Calculated properties

With transition-state theory on r2SCAN+rVV10, we obtain for the reaction iPrOH → OiPr* + H* (by O-H scission, with the H going to the surface's N; iPrOH = isopropanol) on pristine (100) surface of TiN (1.16 nm² slab cell, gas phase at 10 Pa) (remark: this method missed its lab check on sticking probabilities; its electronic state is in doubt; the product can fall back, so it assumes a further step that takes 1 s) a base-10 logarithm of the per-site net rate in s⁻¹ at 150 °C, assuming no competing reactions of -2.3, a base-10 logarithm of the per-site net rate in s⁻¹ at 250 °C, assuming no competing reactions of -4.3, a base-10 logarithm of the per-site net rate in s⁻¹ at 350 °C, assuming no competing reactions of -5.6 and a base-10 logarithm of the per-site net rate in s⁻¹ at 450 °C, assuming no competing reactions of -6.6.
With ωB97M-V//ωB97X-D3(BJ), we obtain for the gas-phase dipolar dissociation e⁻ + Ni(CO)(PH3) → Ni(PH3)⁻ + CO⁺ + e⁻ (remark: not checked against measurements; unsure, as CCSD(T) disagrees; the double hybrid and the other functionals disagree) a thermodynamic energy threshold E_thr at 0 K of 15.78 eV.